DFT results

| Formula | Symmetry | Theory | Remark | Theoretical band-gap energy [eV] |
|---|---|---|---|---|
| Cu2InSb | R-3m, #166 | HSE06 hybrid DFT | doubtful: it relaxed to a cell whose proportions differ from the given one's by over 8% | 0.00 |